crystal; space group; case; functional; remark; result
ZrHfPb2O6; R3m; -; PBE; -; "unit-cell parameter a 5.906 angstrom; cell length c 14.73 angstrom; crystallographic density Dx 8.735 g/cm³; average nearest-neighbor distance ⟨dNN⟩ 2.126 angstrom; mean interatomic distance between lead and its 3 nearest neighbouring atoms 2.464 angstrom"
Sn3SiS8; C2; -; PBEsol; -; calculated electronic band gap 2.02 eV
Al5Mo; P-1; neutral molybdenum vacancy (V_Mo), 36-atom cell; r2SCAN; -; "mean outward relaxation of the nearest neighbours around the defect -0.007 angstrom; maximum change in position of a host atom 0.066 angstrom"
Mo4WTaP6; Pmm2; neutral phosphorus vacancy (V_P) (site 2 of 4), 24-atom cell; PBEsol; -; N(E) within ~0.4 eV of EF 0.500 states/eV per atom
ZrSnSe4; Imma; neutral Zr-on-Sn antisite, 24-atom cell, from the pure elements; PBEsol; doubtful: it includes the strain energy of another functional's geometry; ΔEf -3.29 eV
H2Zn4AsPO10; P1; -; PBEsol; -; "crystallographic density Dx 4.377 g/cm³; average nearest-neighbor distance ⟨dNN⟩ 1.560 angstrom; unit-cell parameter a 5.535 angstrom; b-axis lattice constant 5.739 angstrom; cell length c 6.663 angstrom; mean interatomic distance between phosphorus and its 4 nearest neighbouring atoms 1.555 angstrom"
In2TeSe; P3m1; sheet, 1 layer; PBEsol+D3; doubtful; E_vac − E_VBM 5.66 eV
1T-PtSSe; -; -; PBE+D3(BJ); -; "unit-cell parameter a 3.679 angstrom; cell length c 4.705 angstrom; crystallographic density Dx 9.215 g/cm³; average nearest-neighbor distance ⟨dNN⟩ 2.452 angstrom; mean interlayer distance 4.705 angstrom"